Task: estimate the PBEsol result for a W_Ti center in C54-TiSi2 (1-in-12 replacement).
Answer: a 4.758 angstrom, lattice constant b 8.175 angstrom, c 8.501 angstrom, avg. dopant–NN distance (10 neighbors) 2.666 angstrom and relative change in mean atomic volume -0.473 %